First-principles data

Y on Sr's site in Sr3O(CO4) in I4/mcm (site 8h at 0.18 0.68 0) was studied in r2SCAN with HSE06 band edges, where its zero phonon line (hole capture at charge 0) equals 5.38 eV, its relaxation energy (hole capture at charge 0) equals 1.05 eV, its mean phonon energy (hole capture at charge 0) equals 62 meV, its lower bound on the Huang Rhys factor (hole capture at charge 0) equals 16.9, its classical barrier to nonradiative capture (hole capture at charge 0) equals 4.48 eV and its emission peak if radiative (hole capture at charge 0) equals 4.33 eV.
Within r2SCAN meta-GGA, oxyvanite (V3O5) is found to have a net moment of 0.62 μB per atom.
A Zn-on-In substitution (Zn_In) in monoclinic AgMg2InSe4 in Cm (in the growth that favours it most) was studied in r2SCAN+rVV10 with HSE06 band edges (remark: further charges may be stable), where its formation energy with Fermi level in mid gap equals 0.39 eV.
A vacant Sr site (Va_Sr) in rhombohedral Sr3ZnPdO6 in R-3c was studied in HSE06 hybrid DFT, where its transition level above valence band (0/-1) equals 0.59 eV, its transition level below conduction band (0/-1) equals 3.23 eV, its transition level above valence band (-1/-2) equals 0.76 eV and its transition level below conduction band (-1/-2) equals 3.07 eV.